Computed values

compound, space group, experimental value, method, G-modulus [GPa], elastic modulus [GPa], Poisson's ratio (μ), density ρ [g/cc], B [GPa], elastic anisotropy (universal index)
rhombohedral Ni3Ir2, #166, -, r2SCAN meta-GGA, 138, 352, 0.28, 15, 260, 0.47
hexagonal Na2S, #194, "Na2S (antifluorite, Fm-3m): bulk modulus = 49.4 GPa; Na2S (cubic, Fm-3m): density = 1.856 g/cm³ (287 K)", r2SCAN meta-GGA, 11.1, 29.8, 0.34, 2.15, 28.3, 4.0
Ag2Zn7Ga2, C2/m, -, r2SCAN meta-GGA, 15.8, 44.5, 0.41, 7.70, 78.3, 7.4
Sc5PtCu4, P4/mmm, -, r2SCAN meta-GGA, 45.4, 119, 0.31, 6.54, 104, 0.17